Compound	Symmetry	Case	Functional	Result
WSe2	-	sheet	DFT (PBEsol)	electron affinity χ 3.5 eV
SnBiSbSe4	R3m	neutral Sn vacancy defect, supercell size: 28 atoms	rev-vdW-DF2	average outward breathing displacement of the defect's nearest neighbours -0.099 angstrom; greatest distance moved by any host atom 0.152 angstrom